First-principles data

* CsRbH2Cl4 (space group I422), at 1 GPa: mBJ (remark: doubtful) hole conductivity effective mass (directional harmonic mean) 2.165 m_e